Calculated properties

single Mo atom on freestanding 1H-WS$_{2}$ monolayer with two adjacent S vacancies in the top S layer, at the highest point of the minimum-energy path through the sheet | r2SCAN+rVV10 | height above the sheet's mid-plane -0.03 Å | Bader charge of Mo 0.52 e | Hirshfeld moment of Mo 0.00 μB | net spin moment 0 μB | shortest Mo-W distance 2.26 Å | shortest Mo-S distance 2.36 Å
W adatom on a free-standing 1H-WSe$_{2}$ monolayer containing a single top-layer Se vacancy, in its adsorbed configuration, reached from the upper face | r2SCAN+rVV10 (remark: this method missed its lab check) | height above the sheet's mid-plane 1.83 Å
single Nb atom on freestanding 1H-MoS$_{2}$ monolayer with two adjacent S vacancies in the top S layer, adsorption geometry, approach from the underside | r2SCAN+rVV10 (remark: this method missed its lab check) | height above the sheet's mid-plane -3.16 Å
Ru adatom on a free-standing 1H-MoS$_{2}$ monolayer containing a single top-layer S vacancy, in its adsorbed configuration, reached from the upper face | r2SCAN+rVV10 (remark: this method missed its lab check) | height above the sheet's mid-plane 1.92 Å
Cr adatom on a free-standing 1H-TaS$_{2}$ monolayer containing a single top-layer S vacancy, adsorption geometry, approach from the underside | rev-vdW-DF2 (remark: the same calculation in r2SCAN+rVV10 missed its lab check) | height above the sheet's mid-plane -2.10 Å
one Ca atom on free-standing monolayer 1H-TaS2 with one S vacancy in the upper face, where it lands from below | rev-vdW-DF2 (remark: the same calculation in r2SCAN+rVV10 missed its lab check) | height above the sheet's mid-plane -3.00 Å
one rhodium atom on an unsupported InSe monolayer with one selenium vacancy on the upper side, adsorption geometry, approach from the underside | r2SCAN+rVV10 (remark: this method missed its lab check) | height above the sheet's mid-plane -3.37 Å
Al adatom on a free-standing 1T-TiS$_{2}$ monolayer containing a single top-layer S vacancy, at the highest point of the minimum-energy path through the sheet | r2SCAN+rVV10 | height above the sheet's mid-plane 0.65 Å | Bader charge of Al 1.80 e | Hirshfeld moment of Al 0.01 μB | net spin moment 3 μB | shortest Al-S distance 2.27 Å | shortest Al-Ti distance 2.55 Å
one Sc atom on free-standing monolayer 1H-WSe2 with one Se vacancy in the upper face, where it lands from below | r2SCAN+rVV10 (remark: this method missed its lab check) | height above the sheet's mid-plane -3.26 Å
Li adatom on a free-standing 1T-HfS$_{2}$ monolayer containing a single top-layer S vacancy, in its adsorbed configuration, reached from the upper face | r2SCAN+rVV10 (remark: this method missed its lab check) | height above the sheet's mid-plane 2.44 Å
Li adatom on a free-standing 1T-HfSe$_{2}$ monolayer containing a single top-layer Se vacancy, adsorption geometry, approach from the underside | r2SCAN+rVV10 (remark: this method missed its lab check) | height above the sheet's mid-plane -2.72 Å
In adatom on a free-standing 1T-HfSe$_{2}$ monolayer containing a single top-layer Se vacancy, in its adsorbed configuration, reached from the upper face | r2SCAN+rVV10 (remark: this method missed its lab check) | height above the sheet's mid-plane 2.40 Å
single Re atom on freestanding monolayer 1H-MoS$_{2}$ with an O_S substitutional defect in the upper face, adsorption geometry, approach from the underside | r2SCAN+rVV10 (remark: this method missed its lab check) | height above the sheet's mid-plane -2.79 Å
Na adatom on a free-standing 1T-ZrS$_{2}$ monolayer containing a single top-layer S vacancy, adsorption geometry, approach from the underside | r2SCAN+rVV10 (remark: this method missed its lab check) | height above the sheet's mid-plane -3.16 Å
one strontium atom on a suspended hexagonal BN single layer with one nitrogen monovacancy, in its adsorbed configuration, reached from the upper face | r2SCAN+rVV10 (remark: this method missed its lab check) | height above the sheet's mid-plane 2.48 Å
one Mn atom on free-standing monolayer 1H-WSe2 with one Se vacancy in the upper face, at the transition state for passing through | r2SCAN+rVV10 | height above the sheet's mid-plane -0.28 Å | Bader charge of Mn 0.42 e | Hirshfeld moment of Mn 1.50 μB | net spin moment 1 μB | shortest Mn-W distance 2.30 Å | shortest Mn-Se distance 2.38 Å
Bi adatom on a free-standing 1T-PtSe$_{2}$ monolayer containing a single top-layer Se vacancy, adsorption geometry, approach from the underside | r2SCAN+rVV10 (remark: this method missed its lab check) | height above the sheet's mid-plane -2.60 Å
one Sb atom on free-standing monolayer 1H-MoS2 with two neighbouring S vacancies in the upper face, where it lands from above | r2SCAN+rVV10 (remark: this method missed its lab check) | height above the sheet's mid-plane 2.07 Å
Ir adatom on a free-standing 1H-MoSe$_{2}$ monolayer containing a single top-layer Se vacancy, adsorption geometry, approach from the underside | r2SCAN+rVV10 (remark: this method missed its lab check) | height above the sheet's mid-plane -2.70 Å
Pb adatom on a free-standing 1H-WSe$_{2}$ monolayer containing a single top-layer Se vacancy, in its adsorbed configuration, reached from the upper face | r2SCAN+rVV10 (remark: this method missed its lab check) | height above the sheet's mid-plane 2.42 Å
Sb adatom on free-standing 1H-WSe$_{2}$ monolayer with a W monovacancy, at the highest point of the minimum-energy path through the sheet | r2SCAN+rVV10 | height above the sheet's mid-plane 1.76 Å | Bader charge of Sb 0.73 e | Hirshfeld moment of Sb 0.60 μB | net spin moment 1 μB | shortest Sb-Se distance 2.53 Å | deformation energy of the sheet 1.64 eV
single Co atom on freestanding monolayer 1H-WS$_{2}$ with an O_S substitutional defect in the upper face, adsorption geometry, approach from the underside | r2SCAN+rVV10 (remark: this method missed its lab check) | height above the sheet's mid-plane -2.53 Å
one aluminum atom on an unsupported GaS monolayer with one sulfur vacancy on the upper side, in its adsorbed configuration, reached from the upper face | r2SCAN+rVV10 (remark: this method missed its lab check) | height above the sheet's mid-plane 3.75 Å
one Ni atom on free-standing monolayer 1H-MoS2 with O in place of one S of the upper face, at the transition state for passing through | r2SCAN+rVV10 | height above the sheet's mid-plane -0.02 Å | Bader charge of Ni 0.27 e | Hirshfeld moment of Ni 0.00 μB | net spin moment 0 μB | shortest Ni-Mo distance 2.17 Å | shortest Ni-S distance 2.37 Å